With CCSD(T)//ωB97X-D3(BJ), we obtain for the gas-phase dissociative electron attachment e⁻ + Fe(allyl) → Fe⁻ + allyl (remark: not checked against measurements; a ground state's spin is unsure) a thermochemical reaction threshold ΔE(0 K) of 1.40 eV.

With CCSD(T)//ωB97X-D3(BJ), we obtain for the ZrCl₂⁺ + NH₂ + 2e⁻ channel in electron ionization of gas-phase ZrCl₂(NH₂) (remark: not checked against measurements) a thermochemical reaction threshold ΔE(0 K) of 11.86 eV.

With CCSD(T)//ωB97X-D3(BJ), we obtain for the formation of the SbCl(NCO)⁺/Cl⁻ ion pair in electron collisions with free SbCl₂(NCO) molecules (remark: not checked against measurements) a thermochemical reaction threshold ΔE(0 K) of 7.97 eV.

With B2GP-PLYP-D3(BJ)//ωB97X-D3(BJ), we obtain for the gas-phase dissociative ionization e⁻ + Ni(dmamp)2 → Ni(dmamp) + dmamp⁺ (rearranged) + 2 e⁻ (dmamp: 1-dimethylamino-2-methyl-2-propoxo) (remark: not checked against measurements; spin-contaminated; an electronic state is unsure) a thermochemical reaction threshold ΔE(0 K) of 9.94 eV.

Calculations on the gas-phase ion-pair formation e⁻ + AlH(nBu) → Al(nBu)⁺ + H⁻ + e⁻ with PBE0-D3(BJ)//ωB97X-D3(BJ) (remark: not checked against measurements) yield a thermochemical reaction threshold ΔE(0 K) of 8.50 eV.

With PBE0-D3(BJ)//ωB97X-D3(BJ), we obtain for the gas-phase dissociative electron attachment e⁻ + MoO2Cl(NEtMe) → MoO2(NEtMe)⁻ + Cl (remark: not checked against measurements) a thermochemical reaction threshold ΔE(0 K) of 2.92 eV.

Calculations on the formation of the NbOBr⁺/Br⁻ ion pair in electron collisions with free NbOBr₂ molecules with r2SCAN-D4//ωB97X-D3(BJ) (remark: not checked against measurements) yield a thermochemical reaction threshold ΔE(0 K) of 8.73 eV.

With CCSD(T)//ωB97X-D3(BJ), we obtain for the reaction Zr(SiH₃)Cl₃(g) + e⁻ → Zr(SiH₃)Cl₂⁻(g) + Cl(g) (remark: not checked against measurements) a thermochemical reaction threshold ΔE(0 K) of 3.37 eV.